Hf3S8Sr2 [C2/m], phosphorus substituting for sulfur (PS) (site 2 of 3), substitution level 1/16 by DFT (PBEsol) -> calculated gap between the highest occupied and lowest unoccupied levels 0.369 eV
Al2InSb3 [Pm], neutral antimony on the indium site (SbIn) (site 2 of 2), 48-atom supercell by evGW0@r2SCAN -> calculated gap between the highest occupied and lowest unoccupied levels 0.590 eV
Al2SnWO8 [Cm], neutral Al interstitial, 36-atom cell by HSE06 hybrid DFT -> calculated gap between the highest occupied and lowest unoccupied levels 1.172 eV, M_tot per cell 1 μB, largest atomic spin magnetic moment 0.260 μB
Cu2S5Sr2U [C2/m] by CAM-B3LYP -> calculated gap between the highest occupied and lowest unoccupied levels 4.268 eV, largest atomic spin magnetic moment 1.875 μB
CdHg3Te4 [R3m], neutral Te vacancy (site 3 of 4), 32-atom cell by OFR2 -> calculated gap between the highest occupied and lowest unoccupied levels 0.105 eV
TlSe-type InGaTe2 [I4/mcm], Cd substituting for In, 1 in 8 by optB86b-vdW -> calculated gap between the highest occupied and lowest unoccupied levels 0.000 eV
CaF8LiU [I-4], oxygen substituting for fluorine (OF) (3-fold site), with 6.25% oxygen by SOGGA11-X -> calculated gap between the highest occupied and lowest unoccupied levels 6.321 eV, M_tot per cell 1 μB, largest atomic spin magnetic moment 1.004 μB
MnO [R-3m], iron substituting for manganese (FeMn), doped at 1 in 14, biaxially strained by -3.6% in the (0001) plane by HSE06 hybrid DFT -> calculated gap between the highest occupied and lowest unoccupied levels 2.796 eV, M_tot per cell 1 μB, largest atomic spin magnetic moment 4.497 μB
SrLaIn [P63/mmc], neutral In-on-Sr antisite, 36-atom cell by HSE06 hybrid DFT -> calculated gap between the highest occupied and lowest unoccupied levels 0.000 eV
SrAgTeF [P4/nmm], P substituting for Te, 1 in 8 by RS-DDH -> calculated gap between the highest occupied and lowest unoccupied levels 0.000 eV, largest atomic spin magnetic moment 0.295 μB
trigonal H3Lu by r2SCAN meta-GGA -> calculated gap between the highest occupied and lowest unoccupied levels 0.000 eV
AgGaO2 [Pna21], Cd substituting for Ga, 1 in 8 by AM05 -> calculated gap between the highest occupied and lowest unoccupied levels 0.000 eV
ordered Sn0.5Si0.125Ge0.375 [Pm], neutral silicon on the germanium site (SiGe) (next to 1 Si and 3 Sn), 32-atom supercell by HSE06 hybrid DFT -> calculated gap between the highest occupied and lowest unoccupied levels 0.105 eV
ordered In0.5Ga0.5As0.5Sb0.5 [Cm], tellurium substituting for antimony (TeSb) (next to 2 Ga and 2 In), with 16.7% tellurium by r2SCAN meta-GGA -> calculated gap between the highest occupied and lowest unoccupied levels 0.000 eV
tetragonal BaO2, gadolinium substituting for barium (GdBa), substitution level 1/8 by DSH -> calculated gap between the highest occupied and lowest unoccupied levels 5.085 eV, M_tot per cell 6 μB, largest atomic spin magnetic moment 6.958 μB
CCrHfN [Cm], neutral carbon vacancy (VC), 32-atom supercell by HSEsol (remark: doubtful: the moment doesn't fit the electron count, so bands are partly filled on this k-mesh) -> calculated gap between the highest occupied and lowest unoccupied levels 0.000 eV, M_tot per cell 1 μB, largest atomic spin magnetic moment 3.104 μB